Calculated properties

We ran TM on ZrSrAs2O8 (space group No. 12) and found that its volume is 14.7 Å3/atom.